DFT results

formula & symmetry & system & experiment & functional & remark & result \\
\hline
cuprite (Cu2O) & - & (111) surface, 4.9 Å thick film & bulk Cu2O (Pn-3m): band gap = 2.0 eV (bulk) & PBEsol+D3(BJ) & - & calculated VBM–CBM gap 0.78 eV \\
ZrWSi(010) surface & Ima2, No. 46 & 6.2 Å thick film & - & MACE-MPA-0 (machine-learned potential) & - & surface energy σ 2.57 J m⁻² \\
rutile-type SiO2(101) surface & - & 9.0 Å thick film & SiO2 (amorphous): ionisation energy = 9.4 eV & PBE+D4 & - & ionisation energy 7.22 eV \\
Sb2S3 & R-3m, No. 166 & 2D sheet, layer count 1 & bulk Sb2S3 (Pnma): smallest direct gap = 1.72 eV (single crystal, optical absorption) & HSE06@PBE & - & calculated smallest direct gap 1.405 eV \\
ordered SrSe0.5S0.5 & P4/mmm, No. 123 & - & - & BLYP & - & calculated largest spacing between adjacent energy levels near the Fermi level 2.624 eV; calculated highest occupied to lowest unoccupied eigenvalue gap 2.624 eV \\
CeFe2Si2 & I4/mmm, No. 139 & - & - & PET-OMat-S (machine-learned potential) & - & cell volume per atom 15.3 Å³ per atom \\
Ta5NbC2N & P1 & - & - & DFT (PBEsol) & - & density of states N(E) averaged over approximately EF ± 0.4 eV 0.350 states/eV per atom \\
ordered Ga0.5Al0.5N & C222, No. 21 & neutral Ga on the Al site, biaxial ε∥ = -1.5% in (110) ({100} in cubic indices), 32 atoms/cell, μi from the pure elements & - & DFT (PBE) & doubtful: it includes the strain energy of another functional's geometry & formation enthalpy 2.11 eV \\